Calculated properties

Within r2SCAN meta-GGA, an O atom (neighbours Ga at 1.88 Å (which has 4 O), Ga at 1.96 Å (3 O), Zn at 2.02 Å (4 O), Zn at 2.20 Å (4 O); 3.05 Å from the defect) at an O vacancy holding one H (charge 0; as H on metal; the missing O was bonded to 2 Ga and 1 Zn; nearest metals Zn at 1.6 Å, Ga at 1.9 Å, Ga at 2.7 Å, Zn at 2.8 Å and Zn at 3.6 Å) in low-density amorphous InGaZnO4 (5.24 g/cm³) (remark: a learned potential made the glass; this form is never the stable one in HSE06) is found to have a net s spin on the atom (in its PAW sphere) of 0.007 electrons and a net p spin on the atom (in its PAW sphere) of 0.050 electrons.
An O atom (neighbours Ga at 1.86 Å (which has 4 O), In at 2.10 Å (4 O), In at 2.27 Å (6 O); 3.09 Å from the defect) at an O vacancy with one H 3.0 Å away (charge 0; as H on metal; the missing O was bonded to 2 In, 1 Ga and 1 Zn; the metals nearest to the vacant site are In at 1.9 Å, In at 2.0 Å, In at 2.6 Å, In at 2.9 Å and In at 3.4 Å) in amorphous In-Ga-Zn oxide (In:Ga:Zn = 2:3:1) was studied in HSE06 on r²SCAN geometries (remark: a learned potential made the glass; the structure isn't a minimum in HSE06; this form is never the stable one in HSE06), where its net s spin on the atom (in its PAW sphere) equals 0.009 electrons and its net p spin on the atom (in its PAW sphere) equals 0.085 electrons.